* a-InGaZnO4 (cooling rate 3 K/ps), O atom (of a hydroxyl; neighbours Ga at 1.94 Å (which has 4 O), Zn at 2.08 Å (4 O), In at 2.46 Å (5 O); H at 0.979 Å; 0.98 Å from the defect) at interstitial H (charge -1; as a hydroxyl; nearest metals Ga at 2.4 Å, In at 2.4 Å, Zn at 2.4 Å, In at 2.7 Å and Ga at 3.4 Å): HSE06 ΔSCF on r2SCAN geometries (remark: a learned potential made the glass; metals trap two of the electrons, and in HSE06 such forms are almost never as stable as charge +1; includes a lasting rearrangement of the glass; without the cell's charged background, about 0.2 eV higher per unit of positive charge) core-level O 1s binding-energy shift (relative to its element's mean in the defect-free film) 2.19 eV